Relaxed structures from a DFT study of randomly placed S atoms on Al sites in Al (Fm-3m); 2.9 per 100 lattice sites

They can include metastable forms, forms that only their symmetry keeps from distorting, and reference structures, such as a clean host or a free molecule. Many lattices were held, and may come from another functional. Learned potentials proposed many of the starting structures, and made any amorphous part.

A periodic cell (202 Al and 6 S atoms), relaxed in PBEsol with the lattice free:
208
Lattice="4.0218 -10.0673 10.0568 4.0641 -8.0856 -12.117 14.0767 6.0205 -0.0202" pbc="T T T"
Al 18.176 -4.027 -10.171
Al 6.005 -8.031 -10.099
Al 12.162 -6.056 -10.073
Al 8.065 -6.019 -10.069
Al 10.068 -4.03 -10.082
Al 14.1 -4.033 -10.094
Al 16.095 -2.056 -10.132
Al 6.065 -10.095 -8.12
Al 4.017 -8.058 -8.085
Al 12.061 -8.135 -8.102
Al 7.993 -7.988 -8.056
Al 10.07 -6.079 -8.096
Al 14.096 -6.085 -8.088
Al 5.981 -6.038 -8.053
Al 18.195 -6.03 -8.072
Al 8.036 -4.062 -8.09
Al 12.076 -4.059 -8.094
Al 16.087 -4.052 -8.112
Al 14.08 -2.025 -8.104
Al 16.103 -0.024 -8.084
Al 10.152 -10.173 -8.045
Al 6.066 -12.107 -6.064
Al 10.086 -12.134 -6.091
Al 8.062 -10.091 -6.098
Al 12.116 -10.139 -6.053
Al 6.038 -8.069 -6.088
Al 10.058 -8.113 -6.109
Al 14.087 -8.113 -6.09
Al 18.098 -8.089 -6.139
Al 12.082 -6.109 -6.108
Al 16.121 -6.079 -6.11
Al 8.045 -6.046 -6.055
Al 6.042 -4.058 -6.064
Al 10.068 -4.07 -6.106
Al 14.092 -4.076 -6.102
Al 18.132 -4.065 -6.119
Al 16.112 -2.069 -6.125
Al 8.078 -2.037 -6.082
Al 12.07 -2.044 -6.113
Al 14.079 -0.008 -6.113
Al 16.082 1.965 -6.06
Al 3.996 -6.036 -6.02
Al 10.06 -14.118 -4.087
Al 16.122 -12.172 -4.081
Al 8.068 -12.107 -4.081
Al 12.103 -12.141 -4.066
Al 6.046 -10.092 -4.078
Al 10.073 -10.109 -4.074
Al 14.105 -10.117 -4.069
Al 18.119 -10.126 -4.106
Al 4.052 -8.093 -4.073
Al 8.049 -8.089 -4.079
Al 12.083 -8.102 -4.078
Al 16.108 -8.11 -4.098
Al 20.122 -8.107 -4.111
Al 6.023 -6.08 -4.053
Al 10.07 -6.087 -4.077
Al 14.103 -6.091 -4.09
Al 18.117 -6.088 -4.104
Al 8.08 -4.056 -4.058
Al 12.067 -4.107 -4.099
Al 16.113 -4.075 -4.095
Al 6.108 -2.098 -4.1
Al 14.035 -2.118 -4.139
Al 10.108 -2.049 -4.091
Al 8.081 -0.017 -4.076
Al 12.116 -0.023 -4.096
Al 14.076 2.03 -4.063
Al 4.007 -4.069 -4.043
S 15.752 -0.474 -3.681
S 4.799 -1.411 -2.28
Al 10.036 -16.091 -2.061
Al 8.04 -14.102 -2.059
Al 12.058 -14.138 -2.063
Al 18.099 -12.156 -2.095
Al 6.053 -12.111 -2.063
Al 10.071 -12.119 -2.051
Al 14.081 -12.116 -2.058
Al 22.103 -12.098 -2.102
Al 8.059 -10.097 -2.06
Al 12.08 -10.116 -2.063
Al 16.109 -10.125 -2.078
Al 20.116 -10.109 -2.086
Al 6.051 -8.089 -2.051
Al 10.08 -8.094 -2.063
Al 14.101 -8.096 -2.08
Al 18.114 -8.095 -2.094
Al 8.079 -6.083 -2.064
Al 12.086 -6.082 -2.068
Al 16.103 -6.089 -2.086
Al 14.109 -4.063 -2.087
Al 18.133 -4.075 -2.076
Al 10.085 -4.049 -2.072
Al 8.109 -1.993 -2.053
Al 12.132 -2.036 -2.1
Al 10.131 -0.027 -2.109
Al 16.049 -14.144 -2.031
Al 4.072 -6 -2.001
Al 6.113 -4.089 -2.042
Al 2.075 -3.976 -2.024
Al 16.164 -2.125 -1.989
Al 14.078 0.037 -2.014
Al 6.312 0.335 -2.017
Al 12.104 2.015 -2.03
Al 14.103 4.042 -2.026
S 8.762 2.055 -1.304
Al 16.108 -12.111 -0.056
Al 14.089 -10.096 -0.062
Al 18.115 -10.102 -0.074
Al 12.086 -8.092 -0.059
Al 16.101 -8.094 -0.067
Al 20.119 -8.089 -0.062
Al 14.094 -6.072 -0.064
Al 18.127 -6.085 -0.06
Al 12.1 -4.05 -0.072
Al 10.056 -2.058 -0.058
Al 14.119 -2.056 -0.091
S 3.302 -0.174 -0.056
Al 12.068 -0.118 -0.084
Al 16.124 -0.015 -0.061
Al 8.057 -16.127 -0.046
Al 10.052 -14.111 -0.025
Al 8.057 -12.1 -0.027
Al 12.071 -12.113 -0.039
Al 6.054 -10.093 -0.034
Al 10.067 -10.103 -0.037
Al 4.06 -8.074 -0.028
Al 8.063 -8.082 -0.037
Al 6.062 -6.09 -0.035
Al 10.08 -6.083 -0.041
Al 8.089 -4.081 -0.043
Al 16.111 -4.106 -0.036
Al 4.057 -3.99 -0.001
Al 1.991 -2.129 -0.002
Al 6.066 -2.101 -0.033
Al 7.995 -0.085 0.04
Al 14.044 1.982 -0.02
Al 12.065 4.057 -0.039
Al 5.936 2.038 0.057
Al 10.43 1.966 0.35
Al 16.108 -10.083 1.95
Al 14.091 -8.072 1.947
Al 18.104 -8.072 1.941
Al 16.124 -2.068 1.947
Al 14.159 -0.105 1.913
Al 8.034 -14.094 1.997
Al 6.047 -12.104 2.009
Al 10.064 -12.104 1.998
Al 14.08 -12.098 1.953
Al 8.05 -10.091 1.996
Al 12.073 -10.094 1.966
Al 6.04 -8.077 1.984
Al 10.071 -8.091 1.968
Al 8.064 -6.08 1.985
Al 12.08 -6.071 1.954
Al 16.086 -6.069 1.953
Al 4.021 -6.02 1.964
Al 6.067 -4.098 1.982
Al 10.066 -4.065 1.98
Al 14.077 -4.054 1.959
Al 18.118 -4.068 1.963
Al 2.037 -4.011 2.013
Al 8.035 -2.081 2.01
Al 12.066 -2.053 1.959
Al 9.993 -0.121 2.005
Al 6.102 0.102 1.973
S 4.501 -1.543 2.404
S 12.475 1.57 2.377
Al 14.105 -10.091 3.941
Al 8.05 -12.083 4.041
Al 6.027 -10.069 4.008
Al 10.059 -10.097 4.025
Al 8.047 -8.055 3.993
Al 12.074 -8.085 3.972
Al 16.081 -8.062 3.963
Al 4.007 -8.042 3.979
Al 6.018 -6.061 3.998
Al 10.063 -6.061 3.982
Al 14.09 -6.058 3.96
Al 18.109 -6.05 3.976
Al 3.991 -4.054 4.013
Al 8.045 -4.077 4.01
Al 12.069 -4.062 4
Al 16.084 -4.046 3.969
Al 10.035 -2.076 4.022
Al 14.05 -2.02 3.961
Al 16.054 -0.016 3.957
Al 11.988 -0.101 4.057
Al 6.031 -12.092 6.028
Al 7.999 -10.008 6.015
Al 14.094 -8.088 5.961
Al 5.992 -8.035 6.011
Al 10.079 -8.036 5.975
Al 8.037 -6.052 6.02
Al 12.075 -6.082 6
Al 16.101 -6.065 5.984
Al 3.991 -6.032 6.005
Al 10.048 -4.065 6.032
Al 14.077 -4.038 5.985
Al 18.063 -4.022 5.966
Al 12.049 -2.068 6.043
Al 16.057 -1.999 5.969
Al 5.97 -10.043 7.986
Al 4.008 -8.051 8.036
Al 8.061 -7.99 7.996
Al 10.066 -6.054 8.028
Al 14.114 -6.049 7.966
Al 16.071 -4.031 7.993

A periodic cell (202 Al and 6 S atoms), relaxed in PBEsol with the lattice free:
208
Lattice="4.0262 -8.0153 -12.0933 -12.1642 4.034 -8.108 8.0624 12.0181 -4.0244" pbc="T T T"
Al -2.112 3.999 -22.19
Al -0.096 6.023 -22.19
Al -6.124 -1.991 -20.174
Al -4.106 0.006 -20.188
Al -2.071 1.993 -20.204
Al -4.116 4.009 -20.186
Al -0.076 4.01 -20.184
Al -2.114 6.015 -20.182
Al 1.939 6.015 -20.179
Al 5.985 6.023 -20.151
Al -0.106 8.012 -20.188
Al -6.139 -3.995 -18.164
Al -8.17 -1.984 -18.163
Al -4.118 -1.988 -18.162
Al -6.153 0.014 -18.165
Al -2.06 0.004 -18.201
Al -4.118 2.006 -18.175
Al -0.041 1.999 -18.195
Al -2.11 3.986 -18.178
Al 1.952 3.98 -18.213
Al -4.127 6.009 -18.157
Al -0.1 5.987 -18.187
Al -2.12 8.003 -18.169
Al 1.907 7.993 -18.208
Al -0.148 10.02 -18.187
Al 3.993 2.026 -18.142
Al 5.98 4.049 -18.1
Al 3.953 6.05 -18.13
Al 4.106 8.116 -16.251
Al -6.156 -2 -16.16
Al -8.18 0.015 -16.155
Al -4.111 0.008 -16.19
Al 0.008 0.043 -16.181
Al -6.166 2.016 -16.17
Al -2.102 1.997 -16.164
Al -4.126 4.004 -16.152
Al -0.103 3.979 -16.171
Al -2.121 5.998 -16.16
Al 1.881 5.978 -16.201
Al -0.134 8.002 -16.211
Al 1.887 9.962 -16.214
Al -4.107 -3.995 -16.139
Al -0.054 -3.96 -16.104
Al -2.081 -1.972 -16.148
Al 1.975 -1.968 -16.097
Al 3.994 0.02 -16.118
Al 5.995 2.022 -16.115
Al 1.979 2.051 -16.137
Al 8.008 4.016 -16.103
Al 12.066 4 -16.083
Al 3.949 4.068 -16.114
Al 5.975 6.062 -16.087
Al -4.124 8.012 -16.13
Al -2.142 10.015 -16.119
S 2.439 7.767 -14.629
Al -1.918 0.044 -14.251
Al -4.156 -1.994 -14.184
Al -6.209 -0.003 -14.166
Al -4.18 1.986 -14.166
Al -0.139 5.937 -14.157
Al -0.084 10 -14.191
Al -0.059 -5.986 -14.083
Al 1.972 -3.986 -14.075
Al -2.034 -3.947 -14.14
Al -0.051 -1.967 -14.088
Al 3.988 -2.005 -14.095
Al 8.034 -2.022 -14.084
Al 1.986 0.033 -14.112
Al 5.997 -0.006 -14.089
Al -8.221 2.043 -14.15
Al -0.029 2.041 -14.121
Al 3.982 2.032 -14.107
Al 8.031 1.992 -14.082
Al -2.126 3.939 -14.146
Al -6.155 4.023 -14.141
Al 6.022 3.992 -14.085
Al 10.041 3.989 -14.076
Al 1.96 4.053 -14.109
Al -4.129 5.987 -14.123
Al 8.017 6.017 -14.084
Al -6.115 8.033 -14.107
Al -2.078 7.997 -14.143
Al 6.023 8.038 -14.066
Al -4.09 10.012 -14.072
Al -2.166 12.052 -14.125
Al 4.034 5.99 -14.036
S -3.628 -0.096 -12.653
Al 0.326 7.999 -12.455
Al -8.227 -0.001 -12.157
Al -6.23 1.985 -12.165
Al -2.173 5.91 -12.16
Al 0.438 12.458 -12.164
Al 1.974 -6.008 -12.063
Al -0.042 -3.993 -12.079
Al 3.986 -4.012 -12.064
Al 1.983 -1.987 -12.085
Al 6.009 -2.015 -12.076
Al -0.003 0.032 -12.097
Al 3.99 0.006 -12.076
Al -10.216 2.03 -12.129
Al -1.971 2.048 -12.09
Al 1.98 2.033 -12.087
Al 6.02 1.993 -12.069
Al -4.139 3.902 -12.11
Al 4.024 3.99 -12.063
Al 8.033 3.987 -12.071
Al -8.175 4.058 -12.147
Al -0.057 4.052 -12.075
Al -6.129 6.039 -12.139
Al 10.032 5.996 -12.072
Al -4.059 8.027 -12.094
Al 8.025 8.023 -12.056
Al 4.038 8.053 -12.06
Al -6.149 10.029 -12.112
Al 2.06 10.085 -12.099
Al -4.131 12.028 -12.106
Al -2.076 14.07 -12.114
Al -2.017 -1.97 -12.047
Al 2.019 5.969 -12.035
Al 6.028 6.006 -12.041
S -1.198 10.786 -12.018
S -1.383 7.808 -10.867
Al -4.116 1.707 -10.405
Al -6.112 -0.142 -10.297
Al -8.236 2.03 -10.192
Al -6.182 4.051 -10.176
Al 1.974 -4.009 -10.062
Al -0.008 -2.006 -10.065
Al 3.991 -2.012 -10.072
Al 1.992 0.01 -10.075
Al 6.007 -0.016 -10.055
Al -0.002 2.054 -10.074
Al 2.019 4.016 -10.056
Al -10.177 4.052 -10.095
Al -2.075 4.052 -10.062
Al -8.169 6.029 -10.122
Al -4.113 5.971 -10.077
Al -6.111 8.012 -10.111
Al 2.043 8.024 -10.078
Al 10.009 8.01 -10.06
Al 0.033 9.95 -10.054
Al -4.073 10.014 -10.117
Al -2.101 12.051 -10.093
Al -0.055 14.062 -10.067
Al -4.02 -1.922 -10.048
Al -1.968 0.021 -10.014
Al 4.007 2.001 -10.044
Al 6.033 3.994 -10.032
Al 0 6.032 -10.042
Al 4.044 6.014 -10.033
Al 8.028 6.001 -10.035
Al 6.025 8.029 -10.047
Al 4.025 10.015 -10.022
Al 2.015 12.014 -10.02
S -5.508 2.387 -8.576
Al -2.211 2.054 -8.23
Al 0.026 0.013 -8.068
Al -8.122 4.018 -8.084
Al 0.031 4.046 -8.063
Al -6.118 6.021 -8.085
Al -4.023 8.006 -8.14
Al -2.035 9.981 -8.144
Al -0.044 12.029 -8.096
Al 1.993 -2.013 -8.05
Al -2.013 -1.945 -8.001
Al -4.02 0.032 -7.991
Al 4.007 0.002 -8.048
Al 2.025 2.01 -8.036
Al 6.019 1.988 -8.032
Al 4.04 4.019 -8.026
Al -4.002 4.115 -7.992
Al 2.014 6.032 -8.035
Al 6.046 6.007 -7.999
Al -2.007 6.057 -8.038
Al 0.01 8.03 -8.014
Al 4.018 8.012 -8.01
Al 8.019 8.017 -8.036
Al 2.019 10.036 -8.01
Al 6.01 10.009 -8.004
Al 3.999 12.03 -7.985
S -0.59 2.018 -6.551
Al -2.022 8.037 -6.063
Al -0.041 -1.956 -6.021
Al 1.971 0.03 -6.022
Al -4.086 2.011 -5.992
Al 4.007 2.006 -6.021
Al -6.125 4.028 -6.032
Al 1.995 3.996 -6.009
Al -2.082 4.059 -5.993
Al -0.024 5.987 -6.002
Al 3.996 5.993 -5.999
Al -4.078 6.054 -6.038
Al 1.98 8.017 -6.023
Al 6.011 8.004 -6.005
Al 3.984 10.012 -5.995
Al 8.009 10.044 -6.022
Al 6.004 12.025 -5.99
Al -2.063 0.013 -5.949
Al -0.036 0.031 -3.991
Al -2.081 2.031 -3.966
Al 1.945 2.017 -4.044
Al -0.027 4.004 -4.005
Al 4.001 3.993 -3.999
Al 1.984 6.017 -4.002
Al 3.994 8.006 -4.001
Al 6.028 10.003 -3.999
Al -0.036 2.012 -1.986
Al 1.982 3.999 -1.992

A periodic cell (202 Al and 6 S atoms), relaxed in PBEsol with the lattice free:
208
Lattice="0.0883 8.0713 12.0178 -0.0931 -12.1176 8.0191 16.1381 0.1399 0.0243" pbc="T T T"
S 3.627 -1.454 1.735
Al -0.007 -1.967 1.943
Al 8.043 -1.941 2.02
Al 6.114 0.099 2.031
Al 10.094 0.08 2.026
Al 14.1 0.14 2.02
Al 12.1 -1.928 2.051
Al 1.891 0.105 2.064
Al 10.034 -5.976 4.028
Al 14.031 -5.927 4.037
Al 0.077 -4.33 3.981
Al 4.082 -4.067 3.988
Al 8.034 -3.97 4.021
Al 12.037 -3.941 4.024
Al 6.017 -1.975 3.992
Al 10.066 -1.927 4.024
Al 0.007 0.043 4.03
Al 4.085 0.067 4.013
Al 8.092 0.074 4.036
Al 12.149 0.063 4.03
Al 2.056 2.049 4.019
Al 6.085 2.106 4.027
Al 10.114 2.09 4.019
Al 14.145 2.138 4.044
S 2.073 -2.708 4.074
S 14.892 -2.297 4.087
Al 6.032 -8.026 6.041
Al 10.036 -8.007 6.03
Al 14.063 -7.979 5.994
Al -0.021 -6.118 5.996
Al 4.029 -6.018 6.012
Al 8.045 -6.005 6.035
Al 12.029 -5.987 6.048
Al 6.033 -3.999 6.025
Al 10.038 -3.96 6.026
Al 14.032 -3.976 6.044
Al 8.046 -1.955 6.003
Al 4.076 -1.94 6.005
Al 12.096 -1.924 6.008
Al 2.041 -0.001 5.959
Al 6.099 0.079 6.031
Al 10.095 0.083 6.026
Al 0.026 2.036 6.023
Al 4.085 2.067 6.025
Al 8.114 2.091 6.026
Al 12.111 2.113 6.024
Al 2.061 4.067 6.033
Al 6.116 4.086 6.038
Al 10.125 4.118 6.018
Al 14.147 4.146 6.036
Al 2.028 -8.016 6.102
Al 2.014 -4.105 6.076
Al 0.025 -1.936 6.091
Al 14.102 0.149 6.058
Al 4.01 -12.018 8.007
Al 8.008 -12.043 8.03
Al 6.002 -10.044 8.038
Al 10.012 -10.02 8.034
Al -0.054 -8.107 8.013
Al 4.011 -8.033 8.046
Al 8.021 -8.013 8.04
Al 12.043 -7.985 8.04
Al 6.023 -6.01 8.04
Al 10.037 -5.995 8.037
Al 14.097 -5.976 8.031
Al 4.05 -4.003 7.998
Al 8.056 -3.982 8.017
Al 12.061 -3.971 8.027
Al 16.09 -3.919 7.959
Al 2.059 -2.012 7.983
Al 6.066 -1.964 8.007
Al 10.087 -1.956 7.994
Al 14.095 -1.907 7.99
Al 0.024 0.04 8.027
Al 4.077 0.04 8.007
Al 8.09 0.056 8.005
Al 12.097 0.09 8.027
Al 2.07 2.034 7.984
Al 6.112 2.072 8.029
Al 10.112 2.099 8.023
Al 14.129 2.134 8.028
Al 4.091 4.073 8.042
Al 8.133 4.106 8.03
Al 12.127 4.109 8.021
Al 16.181 4.17 8.035
Al 1.963 -10.079 8.076
Al 13.99 -9.994 8.077
Al 1.991 -6.046 8.076
Al 3.961 -10.025 10.041
Al 8.008 -10.029 10.047
Al 6.013 -8.028 10.043
Al 10.041 -7.995 10.036
Al 4.005 -6.015 10.045
Al 8.025 -6.001 10.032
Al 12.064 -5.963 10.035
Al 16.096 -5.908 10.05
Al 2.004 -4.01 9.974
Al 6.046 -3.984 10.017
Al 10.049 -3.98 10.018
Al 14.077 -3.923 10.003
Al 4.059 -1.977 9.994
Al 8.075 -1.968 10.006
Al 12.062 -1.955 9.993
Al 16.133 -1.895 9.959
Al 2.052 0 9.983
Al 6.092 0.041 10.015
Al 10.078 0.064 9.99
Al 14.119 0.101 9.998
Al 0.042 2.018 9.976
Al 4.086 2.047 10.018
Al 8.116 2.076 10.017
Al 12.136 2.094 10.045
Al 2.072 4.048 9.997
Al 6.13 4.072 10.016
Al 10.137 4.094 10.037
Al 14.168 4.174 10.008
Al 8.155 6.109 10.04
Al 12.154 6.136 10.035
Al 12.012 -9.991 10.062
Al 16.027 -9.886 10.053
Al 1.97 -7.995 10.102
Al 14.046 -7.949 10.056
Al 4.13 6.082 10.065
Al 16.189 6.188 10.06
Al 0.024 -0.024 11.935
Al -0.05 -8.061 12.041
Al 3.977 -8.018 12.047
Al 8.013 -8.009 12.036
Al 5.984 -6.007 12.046
Al 10.052 -5.985 12.038
Al 14.11 -5.942 12.047
Al 4.043 -3.956 11.989
Al 8.047 -3.988 12.029
Al 12.077 -3.968 12.021
Al 16.106 -3.875 11.971
Al 2.028 -1.976 12.001
Al 6.079 -1.975 12.016
Al 10.069 -1.977 12.009
Al 14.089 -1.931 11.958
Al 4.091 0.027 12.004
Al 12.035 0.032 11.957
Al 8.11 0.061 12.016
Al 2.062 1.987 11.973
Al 6.124 2.057 12.018
Al 10.125 2.07 12.033
Al 14.184 2.178 11.951
Al 4.116 4.042 12.009
Al 8.145 4.086 12.022
Al 12.144 4.107 12.021
Al 16.179 4.168 12.025
Al 2.075 6.015 12.004
Al 6.17 6.074 12.033
Al 10.176 6.13 12.046
Al 12.179 8.152 12.039
Al 12.052 -7.972 12.053
Al 14.178 6.165 12.074
S 2.006 -5.284 12.752
S 13.708 0.5 13.65
Al 15.987 -1.84 13.939
Al 8.027 -5.996 14.038
Al 12.071 -5.965 14.042
Al 6.024 -4.011 14.037
Al 10.077 -3.972 14.032
Al 14.091 -3.937 14
Al 4.097 -1.973 14.011
Al 8.088 -1.978 14.029
Al 12.075 -1.97 14.033
Al 2.053 -0.009 13.98
Al 6.122 0.043 14.011
Al 10.102 0.064 14.034
Al 0.055 2 13.956
Al 4.107 2.056 14.005
Al 8.114 2.089 14.034
Al 2.047 3.954 13.953
Al 6.1 4.091 14.021
Al 10.101 4.142 14.043
Al 14.108 4.116 14.004
Al 4.023 -6.047 14.102
Al 16.077 -5.967 14.074
Al 12.032 2.166 14.058
Al 1.968 -3.605 14.398
Al 16.034 0.139 15.915
Al 10.056 -5.983 16.035
Al 8.076 -3.98 16.038
Al 12.082 -3.961 16.041
Al 16.015 -3.979 16.05
Al 6.089 -2 16.03
Al 14.096 -1.912 16.011
Al 4.14 -0.004 16.008
Al 8.125 0.047 16.041
Al 2.145 1.883 16.022
Al 6.138 2.012 16.042
Al 1.982 -5.992 16.089
Al 6.046 -6.011 16.07
Al 14.057 -5.964 16.054
Al 4.062 -4.014 16.079
Al 10.083 -1.966 16.053
Al 12.1 0.059 16.055
S 1.586 -1.622 16.503
Al 4.11 -1.981 18.042
Al 8.101 -1.954 18.046
Al 2.05 -4.033 18.113
Al 6.102 -3.994 18.068
Al 10.08 -3.966 18.056
Al 14.068 -3.948 18.066
Al 16.041 -1.952 18.137
Al 12.101 -1.943 18.067
Al -0.004 -4.037 20.028
